Simulation summary

## GdTbO$_2$Br$_2$ (P4mm)
r2SCAN+rVV10 results
ΔH$_f$: -3.26 eV/atom

## Nb$_8$W intermetallic (I4/mmm)
r²SCAN results
average Bader volume of Nb: 17.4 Å³
average Bader volume of W: 20.6 Å³

## La$_4$RuIr$_2$ intermetallic (C2/m)
r²SCAN results
plasma frequency ω$_p$: 2.76 eV
square root of the mean-square Fermi velocity: 3.83 ×10⁵ m/s
interconnect figure of merit ρλ: 27.0 ×10⁻¹⁶ Ω m²
plasma frequency along the direction where it is lowest: 2.41 eV
largest principal value of ω$_p$: 3.19 eV
resistivity scaling figure of merit ρλ for the best axis: 21.0 ×10⁻¹⁶ Ω m²

## C$_7$H$_{12}$N$_4$O$_5$ (P2$_1$)
r2SCAN+rVV10 shifted to the HSE06 gap results
index of refraction at 589 nm for light polarized 5° from the c-axis: 1.60
index of refraction along b at a wavelength of 589 nm: 1.61
n(589 nm) nearly ⊥ bc: 1.83